Simulation summary

compound & symmetry & method & remark & formation energy referenced to the Pm phases of In$_{3}$GaSe$_{4}$ and In$_{3}$GaS$_{4}$ [meV/atom] \\
\hline
In$_{3}$GaSeS$_{3}$ & Pm, no. 6 & HSE06+D3(BJ)-ATM & doubtful: it includes the strain energy of another functional's geometry & 4.176 \\